Crystal; Symmetry; Functional; Result
Ca2NiIn2; No. 12; r²SCAN; "Ni 3d electron count per atom (filled states) 9.0; occupied Ni 3d band center relative to the Fermi level -1.48 eV; In 5s electron count per atom (filled states) 1.5; occupied In 5s band center relative to the Fermi level -5.46 eV; In 5p electron count per atom (filled states) 2.8; occupied In 5p band center relative to the Fermi level -1.91 eV"
La3PdSn3Ge2; P-62m; r²SCAN; "La 5d electron count per atom (filled states) 2.1; occupied La 5d band center relative to the Fermi level -2.49 eV; La 4f electron count per atom (filled states) 0.2; occupied La 4f band center relative to the Fermi level -1.76 eV; Pd 4d electron count per atom (filled states) 9.3; occupied Pd 4d band center relative to the Fermi level -3.49 eV"
Ca3Pd2As4; No. 12; r²SCAN; "Pd 4d electron count per atom (filled states) 9.4; occupied Pd 4d band center relative to the Fermi level -3.20 eV; As 4s electron count per atom (filled states) 1.7; occupied As 4s band center relative to the Fermi level -11.24 eV; As 4p electron count per atom (filled states) 4.0; occupied As 4p band center relative to the Fermi level -3.28 eV"
La2CoNiSn4; No. 38; r²SCAN; "La 5d electron count per atom (filled states) 2.2; occupied La 5d band center relative to the Fermi level -2.34 eV; La 4f electron count per atom (filled states) 0.2; occupied La 4f band center relative to the Fermi level -1.56 eV; Co 3d electron count per atom (filled states) 7.9; occupied Co 3d band center relative to the Fermi level -1.92 eV"
V6CP2; C2/m; r²SCAN; "V 3d electron count per atom (filled states) 4.0; occupied V 3d band center relative to the Fermi level -2.32 eV; C 2p electron count per atom (filled states) 3.3; occupied C 2p band center relative to the Fermi level -4.57 eV; P 3p electron count per atom (filled states) 3.7; occupied P 3p band center relative to the Fermi level -5.14 eV"
Sc2ZrRu3Si3; No. 38; r²SCAN; "Sc 3d electron count per atom (filled states) 1.9; occupied Sc 3d band center relative to the Fermi level -2.35 eV; Zr 4d electron count per atom (filled states) 3.1; occupied Zr 4d band center relative to the Fermi level -2.74 eV; Ru 4d electron count per atom (filled states) 7.4; occupied Ru 4d band center relative to the Fermi level -2.69 eV"
Sr2Au6InGa; No. 12; r²SCAN; "Ga 4s electron count per atom (filled states) 1.4; occupied Ga 4s band center relative to the Fermi level -6.79 eV; Ga 4p electron count per atom (filled states) 2.7; occupied Ga 4p band center relative to the Fermi level -3.34 eV"
V3Sb(PO4)6; No. 1; r²SCAN; "V 3d electron count per atom (filled states) 2.9; vanadium 3d band centre (filled states only, valence band top at zero) -4.72 eV; Sb 5s electron count per atom (filled states) 0.7; antimony 5s band centre (filled states only, valence band top at zero) -11.93 eV; Sb 5p electron count per atom (filled states) 1.1; antimony 5p band centre (filled states only, valence band top at zero) -8.55 eV"
Ba6Ag5In; No. 71; r²SCAN; "Ba 5p electron count per atom (filled states) 6.0; occupied Ba 5p band center relative to the Fermi level -14.31 eV; Ag 4d electron count per atom (filled states) 9.9; occupied Ag 4d band center relative to the Fermi level -4.79 eV; In 5s electron count per atom (filled states) 1.7; occupied In 5s band center relative to the Fermi level -4.99 eV"
AgCu2InF8; No. 82; r2SCAN+U; "In 5p electron count per atom (filled states) 0.5; indium 5p band centre (filled states only, valence band top at zero) -5.69 eV; F 2p electron count per atom (filled states) 5.7; fluorine 2p band centre (filled states only, valence band top at zero) -4.43 eV"
Na3TaSeS3; R3m; r2SCAN+rVV10; "Ta 5d electron count per atom (filled states) 3.7; Se 4p electron count per atom (filled states) 4.8; selenium 4p band centre (filled states only, valence band top at zero) -0.80 eV; S 3p electron count per atom (filled states) 4.8; sulfur 3p band centre (filled states only, valence band top at zero) -1.30 eV"
Rh2GeP; No. 14; r²SCAN; "P 3p electron count per atom (filled states) 3.3; occupied P 3p band center relative to the Fermi level -5.26 eV"
SrZnPdF6; P312; r²SCAN; "Zn 3d electron count per atom (filled states) 10; zinc 3d band centre (filled states only, valence band top at zero) -3.87 eV; Pd 4d electron count per atom (filled states) 8.3; palladium 4d band centre (filled states only, valence band top at zero) -1.53 eV; F 2p electron count per atom (filled states) 5.7; fluorine 2p band centre (filled states only, valence band top at zero) -3.60 eV"
Ni2ZnGa4; No. 166; r²SCAN; "Ga 4p electron count per atom (filled states) 2.2; occupied Ga 4p band center relative to the Fermi level -3.61 eV"
Y2Co3Ru; No. 166; r²SCAN; "Y 4d electron count per atom (filled states) 2.3; occupied Y 4d band center relative to the Fermi level -2.30 eV; Co 3d electron count per atom (filled states) 7.7; occupied Co 3d band center relative to the Fermi level -2.28 eV; Ru 4d electron count per atom (filled states) 7.4; occupied Ru 4d band center relative to the Fermi level -2.48 eV"
V6O7F5; No. 6; r2SCAN+U; "V 3d electron count per atom (filled states) 3.0; occupied V 3d band center relative to the Fermi level -2.80 eV; O 2p electron count per atom (filled states) 4.9; occupied O 2p band center relative to the Fermi level -4.39 eV; F 2p electron count per atom (filled states) 5.6; occupied F 2p band center relative to the Fermi level -6.72 eV"
Cs2BeTiTe4; No. 70; r2SCAN+rVV10; "Te 5p electron count per atom (filled states) 4.6; tellurium 5p band centre (filled states only, valence band top at zero) -1.79 eV"
TlHgGaF6; No. 149; r²SCAN; "Ga 4s electron count per atom (filled states) 0.4; gallium 4s band centre (filled states only, valence band top at zero) -6.18 eV; Ga 4p electron count per atom (filled states) 0.6; gallium 4p band centre (filled states only, valence band top at zero) -4.05 eV; F 2p electron count per atom (filled states) 5.6; fluorine 2p band centre (filled states only, valence band top at zero) -2.95 eV"
Ag5Al; No. 10; r²SCAN; "Ag 4d electron count per atom (filled states) 9.8; occupied Ag 4d band center relative to the Fermi level -5.05 eV; Al 3p electron count per atom (filled states) 2.6; occupied Al 3p band center relative to the Fermi level -3.61 eV"
AcRhPuO6; No. 149; r2SCAN+U; "Rh 4d electron count per atom (filled states) 7.1; rhodium 4d band centre (filled states only, valence band top at zero) -2.86 eV; Ac 6d electron count per atom (filled states) 0.9; actinium 6d band centre (filled states only, valence band top at zero) -3.89 eV; Ac 5f electron count per atom (filled states) 0.4; actinium 5f band centre (filled states only, valence band top at zero) -3.20 eV"
C6H5NS4; No. 14; r2SCAN+rVV10; "S 3p electron count per atom (filled states) 3.9; sulfur 3p band centre (filled states only, valence band top at zero) -3.28 eV"
La3Ag2Zn2; No. 71; r²SCAN; "Zn 3d electron count per atom (filled states) 9.9; occupied Zn 3d band center relative to the Fermi level -7.36 eV"
HfTiIr2; No. 63; r²SCAN; "Hf 5d electron count per atom (filled states) 3.0; occupied Hf 5d band center relative to the Fermi level -3.37 eV; Ti 3d electron count per atom (filled states) 2.8; occupied Ti 3d band center relative to the Fermi level -2.68 eV; Ir 5d electron count per atom (filled states) 8.0; occupied Ir 5d band center relative to the Fermi level -3.44 eV"
NaNdFeWO6; No. 4; r2SCAN+U; "Nd 5d electron count per atom (filled states) 1.2; neodymium 5d band centre (filled states only, valence band top at zero) -4.46 eV; Fe 3d electron count per atom (filled states) 6.1; iron 3d band centre (filled states only, valence band top at zero) -3.48 eV; W 5d electron count per atom (filled states) 3.0; tungsten 5d band centre (filled states only, valence band top at zero) -6.00 eV"
C6H13Cl2CoN5O4; No. 2; r2SCAN+rVV10; "Co 3d electron count per atom (filled states) 7.2; cobalt 3d band centre (filled states only, valence band top at zero) -1.86 eV; C 2p electron count per atom (filled states) 2.5; carbon 2p band centre (filled states only, valence band top at zero) -6.30 eV; O 2p electron count per atom (filled states) 5.0; oxygen 2p band centre (filled states only, valence band top at zero) -5.53 eV"
CdF4; No. 12; r2SCAN+rVV10; "Cd 4d electron count per atom (filled states) 9.9; cadmium 4d band centre (filled states only, valence band top at zero) -4.74 eV; F 2p electron count per atom (filled states) 5.3; fluorine 2p band centre (filled states only, valence band top at zero) -2.36 eV"
LaGdH2I4; P-6m2; r2SCAN+rVV10; "H 1s electron count per atom (filled states) 1.2; hydrogen 1s band centre (filled states only, valence band top at zero) -2.12 eV; I 5p electron count per atom (filled states) 5.2; iodine 5p band centre (filled states only, valence band top at zero) -1.69 eV"
Sr2Ti2Sb2OF2; No. 139; r²SCAN; "Ti 3d electron count per atom (filled states) 2.7; occupied Ti 3d band center relative to the Fermi level -2.49 eV; Sb 5s electron count per atom (filled states) 1.7; occupied Sb 5s band center relative to the Fermi level -9.55 eV; Sb 5p electron count per atom (filled states) 4.2; occupied Sb 5p band center relative to the Fermi level -2.55 eV"
Rh3Ir; No. 123; r²SCAN; "Rh 4d electron count per atom (filled states) 8.1; occupied Rh 4d band center relative to the Fermi level -3.17 eV; Ir 5d electron count per atom (filled states) 7.8; occupied Ir 5d band center relative to the Fermi level -3.82 eV"
Nb4Co5As5; I-4; r²SCAN; "As 4p electron count per atom (filled states) 3.7; arsenic 4p band centre (filled states only, valence band top at zero) -3.74 eV"
AuCu3-type YbSn3; -; r²SCAN; "Yb 5d electron count per atom (filled states) 2.2; occupied Yb 5d band center relative to the Fermi level -4.10 eV; Yb 4f electron count per atom (filled states) 13.8; occupied Yb 4f band center relative to the Fermi level -0.62 eV; Sn 5s electron count per atom (filled states) 1.4; occupied Sn 5s band center relative to the Fermi level -7.05 eV"
Sc2Zr3Zn3; No. 71; r²SCAN; "Sc 3d electron count per atom (filled states) 2.0; occupied Sc 3d band center relative to the Fermi level -0.98 eV; Zr 4d electron count per atom (filled states) 3.4; occupied Zr 4d band center relative to the Fermi level -1.40 eV; Zn 3d electron count per atom (filled states) 9.9; occupied Zn 3d band center relative to the Fermi level -7.13 eV"